Calculated properties

Task: estimate the ωB97M-V//ωB97X-D3(BJ) result for gaseous PF4 (name: phosphorus tetrafluoride).
Answer: F 2p share of the orbital emptied by vertical ionization 37 %, P 3s share of the orbital emptied by vertical ionization 31 %, P 3p share of the orbital emptied by vertical ionization 26 %, share of the orbital emptied by vertical ionization that lies outside the free atoms' occupied shells 5 % and root-mean-square radius of the orbital emptied by vertical ionization 1.4 Å

Q: What does ωB97M-V//ωB97X-D3(BJ) give for gaseous RuF6 (name: ruthenium hexafluoride)?
A: The F 2p share of the orbital emptied by vertical ionization is 51 %, the Ru 4d share of the orbital emptied by vertical ionization is 46 % and the root-mean-square radius of the orbital emptied by vertical ionization is 1.4 Å.

Task: estimate the ωB97M-V//ωB97X-D3(BJ) result for gaseous GaHF2 (name: difluorohydridogallium).
Answer: F 2p share of the orbital emptied by vertical ionization 55 %, H 1s share of the orbital emptied by vertical ionization 33 %, Ga 4s share of the orbital emptied by vertical ionization 5 % and root-mean-square radius of the orbital emptied by vertical ionization 1.8 Å

Q: What does ωB97M-V//ωB97X-D3(BJ) give for gaseous c-C4F8 (name: octafluorocyclobutane)?
A: The F 2p share of the orbital emptied by vertical ionization is 53 %, the C 2p share of the orbital emptied by vertical ionization is 39 %, the share of the orbital emptied by vertical ionization that lies outside the free atoms' occupied shells is 7 % and the root-mean-square radius of the orbital emptied by vertical ionization is 1.9 Å.

Task: estimate the ωB97M-V//ωB97X-D3(BJ) result for gaseous PdF3 (name: palladium trifluoride).
Answer: F 2p share of the orbital emptied by vertical ionization 51 %, Pd 4d share of the orbital emptied by vertical ionization 47 % and root-mean-square radius of the orbital emptied by vertical ionization 1.5 Å